DFT results

Compound & Space group & System & Functional & Remark & Result \\
\hline
the reaction RuO(acac)* → RuO* + acac* on Ru(10-11) & - & acac: acetylacetonate & r²SCAN+rVV10//rev-vdW-DF2 & this method puts whole depositions too far uphill & reaction energy with each species adsorbed separately -0.24 eV \\
NbAs & I41md & free-standing 0.59 nm thick (001) film, asymmetric slab of 4 atomic layers, ordered Cl adlayer (8.3 atoms/nm²) on the Nb-terminated top surface, 300 K, transport along the higher-conductivity in-plane <100> direction & PBEsol + non-self-consistent spin-orbit coupling on rescaled r²SCAN geometries & not checked against measurements & conductance per unit width in the ballistic limit 5.50 G₀/nm; Sharvin conductance per unit area 0.730 ×10¹⁵ S/m²; conductance per unit cross section relative to bulk in the ballistic limit 15.7; electrical conductivity normalized to the bulk value for the same constant relaxation time 12.0 \\
Ba/F co-substituted TiO2 (α-PbO2 type, 8 f.u., 1 Ba replacing Ti and 2 F replacing O) & - & energetically preferred among sampled configurations, mechanically free & PBEsol & the same calculation in r2SCAN+rVV10 missed its lab check; the rutile cell is partly reconstructed; the α-PbO2-type cell is partly reconstructed; these methods wrongly put other TiO2 phases below rutile; the α-PbO2-type cell's phonons weren't tested & energy difference ΔE relative to the rutile structure -36.9 meV per formula unit \\
pair of neutral Ta and Os atoms in vacuum & - & lowest electronic state found, head-on collision, vs. center-of-mass energy & scalar-relativistic Hartree-Fock & not checked against measurements & distance of closest approach at 300 eV 0.981 Å; distance of closest approach at 1000 eV 0.759 Å; distance of closest approach at 3000 eV 0.578 Å \\
amorphous InGaZnO4 (cooled at 3 K/ps) & - & H atom (neighbours In at 1.77 Å (which has 3 O), Ga at 1.94 Å (4 O); nearest O at 2.30 and 2.65 Å) at an O vacancy holding one H (charge 0; as H on metal; the missing O was bonded to 3 In; nearest metals In at 2.1 Å, In at 2.1 Å, In at 2.2 Å, Zn at 2.9 Å and Ga at 3.5 Å) & r2SCAN & not checked against measurements; a learned potential made the glass; it may ionize in a larger cell; this form is never the stable one in HSE06 & isotropic part of the ¹H hyperfine tensor 111 MHz; ¹H A-tensor principal value (smallest by absolute value) 109 MHz; intermediate-magnitude principal value of the ¹H hyperfine tensor 110 MHz; principal value of A(¹H) with the largest magnitude 114 MHz \\
free-standing HfO2 slab (parent phase: non-polar orthorhombic Pbcn, orientation: (100), cation layers: 6) & - & indexing cell 4.9 Å × 5.7 Å × 5.2 Å, H2O uptake of 1 per 30 Å² per side & HSE06 on r²SCAN+rVV10 geometries & not checked against measurements; sensitive to the arrangement of H; the k-mesh can miss a band edge & χ (bulk CBM, two-surface average) 1.81 eV \\
an O vacancy near the interface of amorphous HfO2 on amorphous InGaZnO4 & - & 0.5 Å into the amorphous InGaZnO4 from interface 2, total charge +1, reaction: H in the O vacancy → the vacancy + H on a nearby anion & HSE06 + transition-state theory with a kT/h prefactor & one path at one site in one model; not checked against measurements & log10 of the ZPE-corrected forward rate constant in s⁻¹ at 125 °C -5.5; log10 of the ZPE-corrected forward rate constant in s⁻¹ at 400 °C 2.2 \\
4H-SiC & P63mc & substitutional lithium on the silicon site, substitutional site 2a, coordination number 4 with C ligands, mean bond length at the site 1.88 Å & DD-RSH-CAM & a charge may not be stable & highest thermodynamically stable charge state 1 e; lowest stable charge state q -3 e \\
polar orthorhombic (Pca21) HfO2 with Si on 6.25% of the cation sites & - & clamped to the polar phase's (111) plane at -1% biaxial strain, in its own lowest orientation, one quasi-random Hf30Si2O64 cell & r²SCAN+rVV10 & - & crystal volume per cation-sublattice site 32.73 Å^3; mean polar displacement of the anions from their fluorite sites 0.204 Å; mean in-plane stress (tensile positive) -3.3 GPa \\
gas-phase ligand exchange Ru(C2H5)Cp(CO)2 + SiH3N(CH3)2 → Ru(N(CH3)2)Cp(CO)2 + SiH3CH2CH3 & - & - & ωB97X-D3(BJ) & - & R_Ru–C (reacting bond in reactant 1) 2.13 Å; Mayer's bond order for the reacting ruthenium-carbon bond in the first-listed reactant 0.91; Hirshfeld partial charge on the Ru atom of the first reactant 0.33 e; length of the reacting Si–N bond in the second reactant 1.72 Å; Mayer's bond order for the reacting silicon-nitrogen bond in the second-listed reactant 1.11; Hirshfeld (stockholder) charge of silicon in the second reactant 0.34 e \\
AlCl3 adsorbed on bare Ir(111) & - & coverage 0.98 per nm², intact & r²SCAN+rVV10 & - & length of the shortest adsorbate-to-surface Cl-Ir bond 2.46 Å; length of the shortest adsorbate-to-surface Al-Ir bond 2.43 Å; largest Al-Cl bond length change, adsorbed minus free molecule 0.180 Å \\
gaseous Zn(NEtMe)2 & - & name: bis(ethylmethylamido)zinc & PBE0-D3(BJ)//ωB97X-D3(BJ) & not checked against measurements & vertical ionization energy 7.17 eV; adiabatic IE 6.81 eV \\
NiCl2(10-14) facet & - & reaction Ni* + 2 Cl* + en(g) → Ni vacancy + NiCl2(en)(g) (en = ethylenediamine) at a top Ni atom (originally bonded to 5 Cl), 1.44 nm² surface cell & HSE06-D3(BJ)//r²SCAN+rVV10 & not checked against measurements & overall reaction energy per atom removed 0.99 eV \\
beta-Si3N4 & - & substitutional aluminum on the silicon site, charge 0, spin 1/2, about Cs symmetry, nucleus: Si with 4 N at 1.72 to 1.77 Å, 1.77 Å from the atom with the most spin, mean of 2 alike & r²SCAN on HSE06 geometries & the isotropic part lacks core polarization & isotropic hyperfine interaction with the ²⁹Si nucleus 22.9 MHz; b(²⁹Si) (A∥ = a + 2b) 0.21 MHz \\
interstitial H in non-crystalline In-Ga oxide of metal ratio In:Ga = 3:1 & - & charge state +1, H forms a hydroxyl on an O with three In neighbours (2.11, 2.13, 2.44 Å), nearest other O 2.13 Å from H & r2SCAN & a learned potential made the glass; this method's wavenumbers just missed their lab check & harmonic O–H stretch wavenumber 3519 cm^-1; O–H bond distance 0.979 Å; H Bader charge 0.62 e \\
Mo (bcc) sigma-5 (310)[001] symmetric tilt boundary containing N & - & one solute per 0.78 nm² of boundary area & RPBE & only its sign in r2SCAN was checked against measurements & Δ(2γ_int) per solute atom in the Rice-Wang model, solute at its most stable site on either fracture surface (negative = embrittling) -0.97 eV \\